First-principles data

monoclinic CuAl [C2/m], cell with β = 125°; r²SCAN + defect scattering theory (remark: not checked against measurements); residual resistivity per at.% of excess Cu, dilute limit, Cu antisites on the 2d Al site 2.88 μΩ·cm